Within vdW-DF2, Ta(NtBu)(NEtMe)3 adsorbed on bare Cu(111) (coverage 0.67 per nm², intact) is found to have a shortest Ta(adsorbate)-Cu(surface) bond length of 3.12 Å.